At the GGA-PBEsol level, monoclinic Rb3Cr3SeS5 (Cm, #8) shows an orientationally averaged effective hole mass (harmonic average) of 1.726 m_e, a shear modulus (VRH average) of 33.56 GPa, a Young's modulus (Voigt–Reuss–Hill average) of 84.31 GPa, a maximum phonon frequency at Γ (simulation cell) of 311.1 1/cm, a highest spin magnetic moment among all atomic sites of 2.854 Bohr magnetons and a mixing energy relative to RbCrSe2 and RbCrS2 in the R3m structure of 2.568 meV atom⁻¹.